First-principles data

Formula	Symmetry	Case	lab value	Functional	Remark	Formation energy [eV/atom]
MnNi6Cu	P4/mmm	-	-	r2SCAN+rVV10	-	-0.08
Mg3Pd4Hg2	P-3m1	-	-	r2SCAN-L	-	-0.41
CaHfN2	I4_1/amd	-	-	RPA@r2SCAN	-	-1.58
CrAg2	Cmcm	-	-	PBEsol	not the ground state	0.46
Hf3Co2Ni3	P-62m	-	-	r²SCAN	-	-0.32
VSn4S6Se4	P3m1	-	-	optB88-vdW	doubtful: it includes the strain energy of another functional's geometry	-0.51
CrMoB4	P6/mmm	-	-	RPA@PBEsol	doubtful: it includes the strain energy of another functional's geometry	-0.28
CoPt2	I4_1/amd	spins ferromagnetic	-	optPBE-vdW	doubtful: it includes the strain energy of another functional's geometry	-0.07
C6H12N3OP	R3m	-	-	PBEsol	doubtful: it includes the strain energy of another functional's geometry	-0.23
TaNb2N3	R32	-	-	PBEsol	-	-1.33
LaAgSb	P6_3/mmc	-	-	HSE06	-	-0.95
FeAu3F7	Cmmm	-	-	OFR2	doubtful: it includes the strain energy of another functional's geometry	-1.07
RhAgCu2	Pmm2	-	-	PBEsol	-	0.14
MnGaB	Cmmm	-	-	optB86b-vdW	doubtful: it includes the strain energy of another functional's geometry	-0.33
W3Pd2	I4/mmm	-	-	PET-OMAD-S (machine-learned potential)	-	0.11
NaBiHf2O6	C2/m	-	-	HSE06	-	-2.55
KBiCl6	R-3m	-	-	RPA@r2SCAN	-	-0.97
Ru3Ge	Fm-3m	-	-	SCAN+rVV10	doubtful	0.14
Ti5Ta	P-62m	-	-	r²SCAN	-	0.06
B3NP2	P3m1	-	-	r²SCAN	-	-0.32
BaRhRuSn2	P4/nmm	-	-	SCAN	-	-0.41
Co4PtCu	P-6	-	-	r²SCAN	-	0.00
GaB4NP4	R3m	-	-	SCAN+rVV10	-	-0.15
TiNiCu4Al2	Pmmm	-	-	r2SCAN+rVV10	doubtful: it includes the strain energy of another functional's geometry	-0.15
BaCr3O4	Cmmm	-	-	r²SCAN	not the ground state	-2.09
ErLa2O4Cl	P4/mmm	-	-	SOGGA	not the ground state	-3.21
2H-ZnSe	-	started as wurtzite	ZnSe (F-43m): formation enthalpy = -163 kJ/mol (298 K)	SevenNet-l3i5 (machine-learned potential)	-	-0.71
Cd2Sc3AlO8	R-3m	-	-	WC	doubtful: it includes the strain energy of another functional's geometry	-2.78
Sc5Ag4Li	P4/mmm	-	-	MACE-MPA-0 (machine-learned potential)	-	-0.19
Y4AgAuZn2	Pmm2	-	-	HSE06	doubtful: it includes the strain energy of another functional's geometry	-0.52
Co7CuN2	P4/mmm	-	-	r²SCAN	-	0.03
PtMoSe4	C2/m	-	-	SCAN	doubtful: it includes the strain energy of another functional's geometry	-0.32